{"compound": "tetragonal IrRhAl2(110) surface", "space_group": "P4/mmm, #123", "system": "6.3 Å film", "method": "r²SCAN", "work function [eV]": 4.93}
{"compound": "hexagonal Au2InGa2(0001) surface", "space_group": "P63/mmc, #194", "system": "12.8 Å film", "method": "PBEsol", "remark": "doubtful", "work function [eV]": 4.17}
{"compound": "orthorhombic TiVSi4(010) surface", "space_group": "Amm2, #38", "system": "3.5 Å film", "method": "BLYP", "work function [eV]": 3.98}
{"compound": "hexagonal ZrNbN2(11-20) surface", "space_group": "P-6m2, #187", "system": "9.1 Å film", "method": "PW91", "work function [eV]": 3.81}
{"compound": "gamma-TiCu(101) surface", "system": "8.3 Å film", "method": "PBEsol", "work function [eV]": 3.95}
{"compound": "TaTiRu2", "space_group": "Pmma", "system": "(100) surface, 8.8 Å film", "method": "LDA", "work function [eV]": 4.86}
{"compound": "orthorhombic PdAuSn8(010) surface", "space_group": "C222, #21", "system": "17.4 Å film", "method": "LDA", "work function [eV]": 4.24}
{"compound": "monoclinic TaTi2Se6", "space_group": "C2/m, #12", "system": "two-dimensional structure, 2 layers", "method": "rVV10", "work function [eV]": 5.18}
{"compound": "orthorhombic osmium(IV) sulfide(100) surface", "space_group": "Pnnm, #58", "system": "9.0 Å film", "method": "PBE", "work function [eV]": 4.85}
{"compound": "arsenic(III) selenide", "system": "neutral vacancy on the As sublattice (6-fold site) in a sheet, 30-atom cell", "method": "PBE", "work function [eV]": 5.18}
{"compound": "C40 TaSi2", "space_group": "P6422", "system": "(0001) surface, 10.9 Å film", "experiment": "TaSi2 (P6222): work function = 4.71 eV (298 K)", "method": "PBEsol", "work function [eV]": 4.25}
{"compound": "TaS2", "system": "sheet, under +4% of biaxial strain in its plane", "method": "WC", "work function [eV]": 6.22}